Simulation summary

compound  space group  case  theory  cell parameter a [Å]  length of lattice vector c [Å]  average bond length at the dopant site (10 nearest neighbors) [Å]  lattice volume change on a per-atom basis [%]
In5Ti2  P4/mbm  substitutional silver impurity at the indium site (site 1 of 2), site fraction 1/20  DFT (r2SCAN)  10.04  2.967  2.942  -0.481